Q: What does r2SCAN on an unrelaxed geometry taken from a crystal give for gaseous Cu(C8H13N2)2 (C8H13N2 has SMILES CN=C(C)C=C1CCC[N-]1) (from the crystal with space group Pbca, 8 formula units per primitive cell, an ordered model of a disordered crystal)?
A: The energy of the S = 3/2 state relative to the S = 1/2 state is 252 kJ/mol.

Task: estimate the LAK on r2SCAN geometries result for Ge:Pb (Fd-3m, [Pb] = 6.8×10²⁰ cm⁻³, 1.56% of Ge sites) (periodic array of neutral dopants, at the undoped r2SCAN lattice, no spin-orbit coupling, conduction band edge taken at L) (remark: not checked against measurements).
Answer: change in VBM energy due to doping, with the host atom cores as reference 0.048 eV, fraction of spectral weight preserved at the valence band edge 97 %, Pb-projected weight of the valence-band edge 3.0 %, E_C(doped) − E_C(undoped) with the host cores aligned 0.001 eV, retained spectral weight at the conduction band minimum (CBM) 98 % and Pb character at the bottom of the conduction band 0.8 %

Q: What does r2SCAN-D4//ωB97X-D3(BJ) give for gaseous ZnCl(OPh) (name: chloro(phenoxo)zinc) (remark: not checked against measurements)?
A: The vertical IE is 8.14 eV, the adiabatic ionisation potential (AIP) is 7.92 eV, the EA_vert is 0.29 eV, the electron affinity E(optimized neutral) − E(optimized anion) is 1.30 eV and the first VDE of the corresponding monoanion is 2.77 eV.

Q: What does HSE06 give for a fluorine-on-oxygen substitution in o-HfO2 (Pca21, No. 29) (in its lowest form at each charge) (remark: not checked against measurements)?
A: The V_rel (q = +1, E_F = VBM) is 0.7 Å^3, the ΔV_rel (q = +1, E_F = E_C) is 2.1 Å^3, the strain derivative of the defect formation energy, dE_f/dε, for biaxial tension in the (001) plane, q = +1, E_F at the VBM is -11 meV/% and the ∂E_form/∂ε for [100] uniaxial loading with free lateral relaxation, tensile strain positive, charge +1, Fermi energy at the VBM is -24 meV/%.

Q: What does PBE0-D3(BJ)//ωB97X-D3(BJ) give for the gas-phase dissociative ionization e⁻ + EtCOMe → CH3C(O)CH2⁺ (rearranged) + CH3 + 2 e⁻ (parent molecule: 2-butanone)?
A: The thermodynamic energy threshold E_thr at 0 K is 10.36 eV.

Q: What does transition-state theory on optB88-vdW//r2SCAN+rVV10 give for the reaction [S]* + Ta(NtBu)(NMe2)3 → NMe2* + [S]Ta(NtBu)(NMe2)2* (Ta(NtBu)(NMe2)3 = (tert-butylimido)tris(dimethylamido)tantalum) at a full inhibitor layer of butanethiol (bound by BuSH → C4H9* + S* + ½ H2; 2.7 per nm²) on clean tungsten (110) surface (1.48 nm² cell, gas at 10 Pa) (remark: not checked against measurements; from a constrained structure, not a true saddle; the product can fall back, so it assumes a further step that takes 1 s; the separated products may be too high; with estimated vibrations)?
A: The log10(net TOF / s⁻¹) at 150 °C, without competing reactions is -17.0, the log10(net TOF / s⁻¹) at 250 °C, without competing reactions is -17.4 and the log10(net TOF / s⁻¹) at 350 °C, without competing reactions is -17.6.

Task: estimate the PBEsol result for a cluster of 5 Au atoms on adsorbate-free Ge(100) in the p(2×2) buckled-dimer reconstruction (lowest form found, unreacted with the surface) (remark: the same calculation in r2SCAN+rVV10 missed its lab check; may include a change of the surface itself; rests on an intact structure that is metastable against reacting with the surface).
Answer: energy gain per atom on clustering of isolated adatoms (positive if clustering is favorable) 0.41 eV, dissociation energy for loss of one atom as an isolated adatom 0.66 eV, energy per atom relative to the bulk metal 0.34 eV, average binding energy per atom of the supported cluster, free-atom reference (positive = bound) 3.39 eV and energy to split into supported clusters of 3 and 2 atoms 1.09 eV

Q: What does transition-state theory on rev-vdW-DF2//r2SCAN+rVV10 give for the reaction N-H* + Ru(EtCp)(NC4H4) → N-Ru(EtCp)* + pyrrole (Ru(EtCp)(NC4H4) = (ethylcyclopentadienyl)(pyrrolyl)ruthenium) on NH2/NH-terminated amorphous Si3N4 (4.3 NH2/nm², 4.3 NH/nm²) (1.16 nm² cell, gas at 10 Pa) (remark: this method missed its lab check on sticking probabilities; its edge-sharing tetrahedra may be unusually reactive; one patch of a glass that a learned potential made; the slab has a lower form)?
A: The activation energy of the reaction from the adsorbed state, from the local Arrhenius slope at 250 °C is 1.07 eV, the base-10 logarithm of the unimolecular rate constant from the adsorbed state in s⁻¹ at 250 °C is 1.9 and the decadic logarithm of the reaction probability per incident molecule at 250 °C is -13.9.